Computed values

According to r2SCAN, a neutral Ni monovacancy (V_Ni) in CaMgNiGe2 (I-4m2) (simulation box of 25 atoms) has an electronic DOS in a window of about ±0.4 eV centered on the Fermi energy of 0.410 states/eV per atom. According to M11-L, Sc3Co2Zn3 (P-62m) has an electronic DOS in a window of about ±0.4 eV centered on the Fermi energy of 0.831 states/eV per atom. According to BLYP, Cu4SiGe (Imma) has a calculated band gap Eg of 0.0 eV. At the r2SCAN level, the Y3Cu2Al (110) surface (P4/mmm) (film thickness 7.3 Å) shows an electronic DOS in a window of about ±0.2 eV centered on the Fermi energy of 0.886 states/eV per atom. According to r2SCAN, neutral Ga on the Zn site (Ga_Zn) in BaZn2GaP (I4mm) (supercell size: 25 atoms, reference: pure elements) has a ΔEf of 0.2 eV. According to r2SCAN+SOC, a substitutional As impurity at the Si site (As_Si) in Ti5Ge2Si (Fmmm) (sublattice concentration 1/4) (remark: doubtful: it includes the strain energy of another functional's geometry) has a ΔE_sub of -0.9 eV. At the r2SCAN level, the Cs2IrFCl5 (100) surface (I4mm) (film thickness 7.1 Å) shows an ionisation energy of 6.1 eV. At the HSEsol level, the (10-10) surface of Fe6SiGe2 (P-62m) (11.2 Å film) shows an electronic DOS in a window of about ±0.2 eV centered on the Fermi energy of 0.369 states/eV per atom, a DOS spin polarization near EF of -26.49 % and a largest local magnetic moment (spin contribution) of 3.030 μ_B.